Computed values

| Compound | Space group | Case | Theory | Computed min. direct gap [eV] |
|---|---|---|---|---|
| KLaHf2O6 (potassium lanthanum hafnium oxide) | #121 | ε_[001] = +1.5%, uniaxial | DFT-PBEsol | 4.126 |